Simulation summary

[VASP (PBEsol with hybrid band edges)] GaSb:Zn (N_Zn = 10^18.87 cm⁻³, T_growth = 400 °C, anion share = 0.8) (remark: in holes, at the solubility limit): log10 of the maximum achievable doping in cm⁻³ = 20.12
[VASP (PBEsol with hybrid band edges)] (Ta, F)-codoped MoS₂ (10^20.7 and 10^17.8 cm⁻³, respectively) grown at 600 °C with anion share 1 under a hydrogen partial pressure of 10^−4 bar and post-annealed at 600 °C (remark: hydrogen from H2 or its compound with the anion, whichever gives it the lower chemical potential; in holes, at the solubility limit): log10 of the maximum achievable doping in cm⁻³ = 14.18
[our DFT code (r2SCAN)] 4H-SiC:Al ([Al] = 10^20 cm⁻³, growth temperature 1800 °C, anion share 0.8) (remark: in holes, at the solubility limit): log10 of the maximum achievable doping in cm⁻³ = 19.90
[VASP (PBEsol with hybrid band edges)] GaAs doped to 10^17.2 cm⁻³ with beryllium, grown at 575 °C in 10^−1 bar of hydrogen with the anion chemical potential a fraction 0.5 of the way from the anion-poor to the anion-rich limit, and subsequently annealed at 450 °C (remark: in holes, at the solubility limit): log10 of the maximum achievable doping in cm⁻³ = 19.48
[HSE06 defect energies with mass action] WS2, doped with 10^20.55 cm⁻³ Ta, grown at 1100 °C with anion share 0.3 (remark: in holes, at the solubility limit): log10 of the maximum achievable doping in cm⁻³ = 20.75
[VASP (PBEsol with hybrid band edges)] CdTe:P (8% MgTe, [P] = 10^17 cm⁻³, growth temperature 750 °C, anion share 0.65) (remark: in holes, at the solubility limit): log10 of the maximum achievable doping in cm⁻³ = 17.20
[our DFT code (r2SCAN)] GaP:Be (N_Be = 10^18.95 cm⁻³, T_growth = 1000 °C, anion share = 0.45) (remark: in holes, at the solubility limit): log10 of the maximum achievable doping in cm⁻³ = 20.29
[VASP (PBEsol)] BP:Ge (N_Ge = 10^18.5 cm⁻³, T_growth = 1100 °C, anion share = 0.3) (remark: in holes, at the solubility limit): log10 of the maximum achievable doping in cm⁻³ = 17.41
[our DFT code (r2SCAN)] GaSe:Cd (N_Cd = 10^17.1 cm⁻³, T_growth = 800 °C, anion share = 1) (remark: in holes, at the solubility limit): log10 of the maximum achievable doping in cm⁻³ = 17.24
[VASP (PBEsol)] BAs:Be (N_Be = 10^19 cm⁻³, T_growth = 900 °C, anion share = 0.4) (remark: in holes, at the solubility limit): log10 of the maximum achievable doping in cm⁻³ = 19.87
[VASP (PBEsol with hybrid band edges)] 4H-SiC, doped with 10^18.3 cm⁻³ Al, grown at 1400 °C with anion share 0.5 and 10^−1 bar of hydrogen, annealed at 1200 °C (remark: hydrogen from H2 or its compound with the anion, whichever gives it the lower chemical potential; in holes, at the solubility limit): log10 of the maximum achievable doping in cm⁻³ = 16.47
[our DFT code (r2SCAN)] ZnTe:As (N_As = 10^19.9 cm⁻³, T_growth = 1000 °C, anion share = 0.2) (remark: in holes, at the solubility limit): log10 of the maximum achievable doping in cm⁻³ = 20.50
[our DFT code (r2SCAN)] SnS:Na (N_Na = 10^19.6 cm⁻³, T_growth = 500 °C, anion share = 0.8) (remark: in holes, at the solubility limit): log10 of the maximum achievable doping in cm⁻³ = 20.51
[our DFT code (r2SCAN)] ZnSe:Li (N_Li = 10^19.5 cm⁻³, T_growth = 800 °C, anion share = 1) (remark: in holes, at the solubility limit): log10 of the maximum achievable doping in cm⁻³ = 19.89
[HSE (33% exact exchange) defect and phase energies in mass action] ZnTe:Li (N_Li = 10^19 cm⁻³, T_growth = 900 °C, anion share = 1) (remark: in holes, at the solubility limit): log10 of the maximum achievable doping in cm⁻³ = 19.58
[VASP (PBEsol with hybrid band edges)] MoSe₂:Nb (N_Nb = 10^20.7 cm⁻³, T_growth = 1100 °C, anion share = 0.72) (remark: in holes, at the solubility limit): log10 of the maximum achievable doping in cm⁻³ = 20.77